Simulation summary

We ran r2SCAN+U on U3NiO10 [P-1, no. 2] and found that its hole mass (at 11° from a) is 3.9 m_e, its hole mass (at 28° from the normal to the ac plane) is 11 m_e and its hole mass (at 11° from the normal to the ab plane) is 19 m_e.
We ran r2SCAN on W2Ti4C3P3 [C2/c, no. 15] and found that its permittivity at 633 nm (ε1) is 4.0 and its permittivity at 633 nm (ε2) is 22.